r2SCAN+D3(BJ) gives an ultrathin sheet of BiSbSeTe2 (R3m) (N = 3 layers) (remark: doubtful) a conduction band minimum below the vacuum level of 5.38 eV. GGA-PBE gives CuAg3O2 (Ibam) a ΔE_f of -0.13 eV atom⁻¹. PET-OMat-S (machine-learned potential) predicts that arsenic replacing germanium (site 2 of 3) in W4Ge3Si5 (Amm2) (sublattice concentration 1/6) has a ΔE_sub of 0.39 eV. r²SCAN gives the (110) face of MnFeB8 (P2/m) (10.0 Å thick) (remark: doubtful: it includes the strain energy of another functional's geometry) a γ_surf of 1.94 J/m2. PET-OMat-S (machine-learned potential) predicts that CoNiCu (Imm2) has a lowest Γ-point phonon frequency excluding acoustic modes (imaginary reported as negative) of 165.9 1/cm. GGA-PBEsol gives the (010) face of FeB-type TiSi (3.6 Å thick) a mean nearest-neighbour distance of 2.470 Å, an extent of the slab's atomic coordinates along the surface normal of 2.097 Å and a minimum nearest-neighbour distance of 2.383 Å. vdW-DF-cx predicts that the (110) face of Ge2N2O (Cmc21) (14.8 Å thick) (remark: doubtful: it includes the strain energy of another functional's geometry) has a γ_surf of 1.44 J/m2. revPBE gives IrCoNiSi6 (I4mm) (remark: doubtful: it includes the strain energy of another functional's geometry) a ΔE_f of -0.39 eV atom⁻¹. GGA-PBEsol predicts that the (11-20) surface of MgZn2Te3 (P3m1) (8.7 Å film) has a conduction band minimum below the vacuum level of 3.41 eV. GGA-PBE predicts that the (11-20) surface of TiWCP (R3m) (9.4 Å film) (remark: doubtful: it includes the strain energy of another functional's geometry) has a γ_surf of 2.11 J/m2. LDA gives an ultrathin sheet of Mo2Te3S (Cm) (1 layer thick) (remark: doubtful) a conduction band minimum below the vacuum level of 3.95 eV. PBE+D3(BJ) predicts that AlIn2Ga9Se12 (P31m) has a density ρ of 4.967 g cm⁻³, a mean nearest-neighbour distance of 2.476 Å, a cell length a of 6.596 Å, a c lattice constant of 16.25 Å, a mean separation ⟨d⟩ between indium and its 4 closest neighbors of 2.625 Å and a mean separation ⟨d⟩ between aluminum and its 4 closest neighbors of 2.445 Å. LAK gives niobium replacing titanium in Ti6Ir7Al16 (Fm-3m) (sublattice concentration 1/6) an average DOS within approximately ±0.4 eV of the Fermi level of 0.353 states/eV per atom. GGA-PBE gives tantalum replacing hafnium in t-HfO2 (-2% (001) epitaxial strain, dopant fraction 1/8) a calculated max. energy gap near E_F of 3.970 eV and a calculated E_LUMO − E_HOMO of 0.000 eV. Experiment gives undoped HfO2 (amorphous) a band gap of 5.7 eV (electron energy loss spectroscopy). PET-OMAD-S (machine-learned potential) gives Hf3ZrN4 (Pm-3m) a ΔE_f of -1.95 eV atom⁻¹. GGA-PBEsol gives a (10-10) film of CaLi2 (about 11 Å thick, with Sr for the outermost Ca) an average DOS within approximately ±0.2 eV of the Fermi level of 0.782 states/eV per atom. GFN1-xTB (tight binding) predicts that CuAu-I AlGaAs2 has a mixing energy relative to AlAs and GaAs in the F-43m structure of -30.20 meV atom⁻¹. PBEsol+D3(BJ) predicts that a thin (110)-oriented layer of SiO2 (~12 Å thick) has an ionization potential of 7.81 eV. GGA-PBE predicts that bismuth replacing tin (site 1 of 2) in Sn2GeSiO8 (Cmm2) (sublattice concentration 1/8) has a cell length a of 6.534 Å, a lattice parameter b of 6.521 Å, a c lattice constant of 6.104 Å, an average bond length at the dopant site (6 nearest neighbors) of 2.181 Å and a volume change per atom of 1.801 %. GGA-PBE gives neutral gallium on the manganese site in MnGa4 (Im-3m) (simulation box of 30 atoms) an average DOS within approximately ±0.4 eV of the Fermi level of 0.421 states/eV per atom, a spin polarization near the Fermi level of 8.13 %, a total spin magnetic moment of the cell of 1.931 Bohr magnetons and a largest local spin magnetic moment μ_spin of 1.145 Bohr magnetons. r²SCAN gives the (110) surface of zinc-blende GaSb (F-43m) (8.6 Å film) a calculated direct gap E_g,dir of 1.295 eV. In the lab, bulk GaSb (zinc blende, F-43m) shows a band gap of 0.73 eV (300 K, direct). GGA-PBEsol predicts that Ti2Rh5Cu2Al5 (P4mm) has a ΔE_f of -0.78 eV atom⁻¹. RPBE predicts that the (11-20) surface of ScAlO3 (R3c) (5.1 Å film) has a conduction band minimum below the vacuum level of 2.54 eV. LDA predicts that a thin (001)-oriented layer of AgCl (thickness ~11 Å, Li replacing the outermost Ag atoms) has an ionization potential of 5.63 eV. LDA gives the (010) surface of orthorhombic Ag2SO4 (Fddd) (14.2 Å film) an ionization potential of 6.29 eV. MACE-MPA-0 (machine-learned potential) gives the (010) face of Hg2ZnTe3 (Imm2) (13.7 Å thick) a γ_surf of 0.09 J/m2. GGA-PBEsol gives a neutral Sn vacancy (6-fold site) in Pt2Sn3 (P63/mmc) (30-atom cell) an average DOS within approximately ±0.4 eV of the Fermi level of 0.377 states/eV per atom. HSE predicts that the (110) surface of InAlN2 (I-42d) (8.3 Å film) has an ionization potential of 5.97 eV. GGA-PBE predicts that the (010) face of CoNiGeSi (P21/m) (8.1 Å thick) has a work function of 4.57 eV. revPBE predicts that scheelite-type HfGeO4 has a calculated direct gap E_g,dir of 4.016 eV. GGA-PBEsol gives Pt substituting for Ni in NiRu3Al4 (Im-3m) (1 in 4) a cell length a of 5.918 Å, an average bond length at the dopant site (8 nearest neighbors) of 2.607 Å and a volume change per atom of 0.889 %. GGA-PBEsol gives RuMoIr2Si8 (P2/m) a density ρ of 7.527 g cm⁻³, a mean nearest-neighbour distance of 2.463 Å, a cell length a of 7.401 Å, a lattice parameter b of 3.361 Å, a c lattice constant of 7.678 Å and a lattice angle β of the conventional cell of 111.4 degrees.